amorphous-phase SrTiO$_3$, reaction Sr-O + NH3 → Sr-NH2 + H-O of one molecule with one Sr-O bond, at one 2.41 Å bond picked for a low transition state, with the attacked Sr bonded to 7 O, and the leaving O to 2 Ti and 1 Sr at angles of 106° and 159° to the bond / r²SCAN on r²SCAN+rVV10 geometries (remark: the same calculation in r2SCAN+rVV10 missed its lab check on reaction energies; a learned potential made the glass; other bonds change too; the search is unsure in glasses with a metal; the attacked bond doesn't fully break) / E(product) − E(empty glass) − E(free molecule) 0.51 eV